Simulation summary

| Crystal | Space group | Case | Theory | Remark | Result |
|---|---|---|---|---|---|
| InAlNSb | P3m1 | - | HSE06 | - | calculated electronic band gap 0.0 eV |
| ordered TiCo2Ga0.5Al0.5 | P4/mmm | P4/mmm order with 33% unlike pairs | PET-OMat-S (machine-learned potential) | - | V/N 13 Å^3/atom |
| ordered Hf0.25Ti0.75Si | Pmmm | - | r²SCAN | - | a 3.696 angstrom; b 4.302 angstrom; c 7.641 angstrom; crystal density 5.939 g/cm3; ⟨dNN⟩ 2.640 angstrom |
| SiN2 | Pa-3 | -1.2% uniaxial strain along [001] | LDA | doubtful | me* 0.52 m_0 |